{"compound": "MoO2(10-1) (P21/c)/YSi(001) (Cmcm) stack", "method": "r²SCAN+rVV10", "W_sep [J/m²]": 1.75, "minimum distance across the interface d_min [Å]": 1.74, "contact potential difference Φ(MoO2) − Φ(YSi) [eV]": 3.00}
{"compound": "TaRu(101) (P4/mmm)/SrSn(111) (Cmcm) stack, fit 3", "method": "r²SCAN+rVV10", "W_sep [J/m²]": 2.05, "minimum distance across the interface d_min [Å]": 2.78, "contact potential difference Φ(TaRu) − Φ(SrSn) [eV]": 1.17}
{"compound": "R-3m Bi2Se3(0001) on R-3m KLaS2(0001)", "method": "r²SCAN+rVV10", "W_sep [J/m²]": 0.295, "minimum distance across the interface d_min [Å]": 3.45, "interfacial dipole shift [eV]": 2.33}
{"compound": "GaSb(111)B (F-43m)/Ga2O3(0001) (R-3c) stack, fit 2", "method": "r²SCAN+rVV10", "W_sep [J/m²]": 1.36, "minimum distance across the interface d_min [Å]": 1.89, "interfacial dipole shift [eV]": -0.159}
{"compound": "GaP(100) (F-43m)/HoN(100) (Fm-3m) stack", "method": "r²SCAN+rVV10", "W_sep [J/m²]": 1.24, "minimum distance across the interface d_min [Å]": 1.97, "interfacial dipole shift [eV]": 1.88}
{"compound": "Li2S(111) (Fm-3m)/MoSe2(0001) (P63/mmc) stack", "method": "r²SCAN+rVV10", "W_sep [J/m²]": 0.314, "minimum distance across the interface d_min [Å]": 2.93, "interfacial dipole shift [eV]": -0.327}
{"compound": "MgI2(01-11) (P-3m1)/NaErS2(10-14) (R-3m) stack, fit 2", "method": "r²SCAN+rVV10", "W_sep [J/m²]": 0.551, "minimum distance across the interface d_min [Å]": 2.53, "interfacial dipole shift [eV]": 0.933}
{"compound": "Mo(110) deposited on anti-rutile-structured Ti2N(110)", "method": "r²SCAN+rVV10", "W_sep [J/m²]": 3.84, "work of adhesion (limited to the metal's work of cohesion) [J/m²]": 3.84, "contact angle (CA) [degrees]": 82.1, "interfacial separation [Å]": 1.73}